{"formula": "LaPd4Si2", "sg": "P42/mnm", "xc": "DFT (r2SCAN)", "energy width ΔE of the hyperbolic window [eV]": 0.00, "average imaginary part of the interband relative permittivity (800–2500 nm)": 40}
{"formula": "Zn3Cu2Sr", "sg": "Cmcm, No. 63", "xc": "DFT (r2SCAN)", "energy width ΔE of the hyperbolic window [eV]": 0.00, "average imaginary part of the interband relative permittivity (800–2500 nm)": 53}
{"formula": "Pt2Sb", "sg": "Cmc2_1, No. 36", "xc": "DFT (r2SCAN)", "energy width ΔE of the hyperbolic window [eV]": 0.00, "average imaginary part of the interband relative permittivity (800–2500 nm)": 48}
{"formula": "Mn2MoNb3", "sg": "P4/mmm, No. 123", "xc": "DFT (r2SCAN)", "energy width ΔE of the hyperbolic window [eV]": 0.00, "average imaginary part of the interband relative permittivity (800–2500 nm)": 62}
{"formula": "ZnCu8Sc3", "sg": "R3m, No. 160", "xc": "DFT (r2SCAN)", "energy width ΔE of the hyperbolic window [eV]": 0.00, "average imaginary part of the interband relative permittivity (800–2500 nm)": 46}
{"formula": "Ni5Sr2Si4", "sg": "C2/m, No. 12", "xc": "DFT (r2SCAN)", "energy width ΔE of the hyperbolic window [eV]": 0.00, "average imaginary part of the interband relative permittivity (800–2500 nm)": 25}
{"formula": "PtCo2La6", "sg": "P-31m, No. 162", "xc": "r2SCAN+rVV10", "energy width ΔE of the hyperbolic window [eV]": 0.00, "average imaginary part of the interband relative permittivity (800–2500 nm)": 39}
{"formula": "ZnCuY", "sg": "Pnma, No. 62", "xc": "DFT (r2SCAN)", "energy width ΔE of the hyperbolic window [eV]": 0.00, "average imaginary part of the interband relative permittivity (800–2500 nm)": 46}
{"formula": "CuRh5Sc6", "sg": "Immm, No. 71", "xc": "DFT (r2SCAN)", "energy width ΔE of the hyperbolic window [eV]": 0.00, "average imaginary part of the interband relative permittivity (800–2500 nm)": 40}
{"formula": "Zn3PdY2", "sg": "Pmm2, No. 25", "xc": "DFT (r2SCAN)", "energy width ΔE of the hyperbolic window [eV]": 0.00, "average imaginary part of the interband relative permittivity (800–2500 nm)": 46}
{"formula": "Ba2Zn6In", "sg": "P-3m1", "xc": "DFT (r2SCAN)", "energy width ΔE of the hyperbolic window [eV]": 0.00, "average imaginary part of the interband relative permittivity (800–2500 nm)": 49}
{"formula": "YB", "sg": "Cmcm", "xc": "r2SCAN+rVV10", "energy width ΔE of the hyperbolic window [eV]": 0.00, "average imaginary part of the interband relative permittivity (800–2500 nm)": 18}
{"formula": "ordered MgGa0.5Al0.5", "sg": "C2/m, No. 12", "xc": "DFT (r2SCAN)", "energy width ΔE of the hyperbolic window [eV]": 0.00, "average imaginary part of the interband relative permittivity (800–2500 nm)": 38}
{"formula": "Sn2Pt2Sr", "sg": "P4/nmm, No. 129", "xc": "DFT (r2SCAN)", "energy width ΔE of the hyperbolic window [eV]": 0.00, "average imaginary part of the interband relative permittivity (800–2500 nm)": 37}
{"formula": "RhPt3Al2", "sg": "Pmc21", "xc": "DFT (r2SCAN)", "energy width ΔE of the hyperbolic window [eV]": 0.00, "average imaginary part of the interband relative permittivity (800–2500 nm)": 42}
{"formula": "La2IrGa10", "sg": "I4/mmm", "xc": "DFT (r2SCAN)", "energy width ΔE of the hyperbolic window [eV]": 0.00, "average imaginary part of the interband relative permittivity (800–2500 nm)": 42}
{"formula": "Yb2Cu2Al", "sg": "Immm", "xc": "DFT (r2SCAN)", "energy width ΔE of the hyperbolic window [eV]": 0.00, "average imaginary part of the interband relative permittivity (800–2500 nm)": 54}
{"formula": "Pd9Sc2Ba", "sg": "R-3m, No. 166", "xc": "DFT (r2SCAN)", "energy width ΔE of the hyperbolic window [eV]": 0.00, "average imaginary part of the interband relative permittivity (800–2500 nm)": 39}
{"formula": "Zn3Ag3Mg", "sg": "P6_3/m, No. 176", "xc": "DFT (r2SCAN)", "energy width ΔE of the hyperbolic window [eV]": 0.00, "average imaginary part of the interband relative permittivity (800–2500 nm)": 45}
{"formula": "MoTa4Hf", "sg": "C2/m, No. 12", "xc": "DFT (r2SCAN)", "energy width ΔE of the hyperbolic window [eV]": 0.00, "average imaginary part of the interband relative permittivity (800–2500 nm)": 35}
{"formula": "Zn5AgCu2Mg2", "sg": "P4/mbm, No. 127", "xc": "DFT (r2SCAN)", "energy width ΔE of the hyperbolic window [eV]": 0.00, "average imaginary part of the interband relative permittivity (800–2500 nm)": 68}
{"formula": "Y5ZrP6", "sg": "C2/m", "xc": "DFT (r2SCAN)", "energy width ΔE of the hyperbolic window [eV]": 0.00, "average imaginary part of the interband relative permittivity (800–2500 nm)": 3.1}
{"formula": "Au3Pd2Sr3", "sg": "Cmcm, No. 63", "xc": "DFT (r2SCAN)", "energy width ΔE of the hyperbolic window [eV]": 0.00, "average imaginary part of the interband relative permittivity (800–2500 nm)": 26}
{"formula": "α-Pd3Nb", "xc": "DFT (r2SCAN)", "energy width ΔE of the hyperbolic window [eV]": 0.00, "average imaginary part of the interband relative permittivity (800–2500 nm)": 19}